First-principles data

Crystal & Space group & System & Method & Cell parameter a [angstrom] & b lattice parameter [angstrom] & Unit-cell parameter c [angstrom] & ρ [g/cm³] & Average nearest-neighbor distance ⟨dNN⟩ [angstrom] & Smallest first-neighbour distance of gallium [angstrom] \\
\hline
monoclinic Ga6AlN2As5 & Cm, monoclinic & -1.2% axial strain in the [010] direction & DFT-HSE06 & 12.43 & 3.753 & 11.31 & 5.359 & 2.217 & 2.009 \\